First-principles data

amorphous InGaZnO4 generated with a cooling rate of 3 K/ps, O atom (of a hydroxyl; neighbours Zn at 2.02 Å (which has 4 O), In at 2.15 Å (6 O), In at 2.46 Å (6 O); H at 0.969 Å; 0.97 Å from the defect) at interstitial H (charge +1; as a hydroxyl; nearest metals Zn at 2.4 Å, In at 2.6 Å, In at 2.7 Å, In at 2.8 Å and In at 2.8 Å)
functional: DFT (r2SCAN)
remark: such values missed their lab check; a learned potential made the glass
electric quadrupole coupling constant C_Q of the O-17 nucleus: -6.12 MHz
EFG asymmetry parameter η: 0.44